Computed values

PET-OMat-S (machine-learned potential) run on FeIn3 (P42/mnm) (remark: without LO-TO splitting) finished: highest phonon wavenumber at q = 0 (without LO–TO splitting) = 251 cm^-1
DFT (PBEsol) run on vanadium cobalt silicide (VCoSi) (R-3m) (remark: without LO-TO splitting) finished: highest phonon wavenumber at q = 0 (without LO–TO splitting) = 379 cm^-1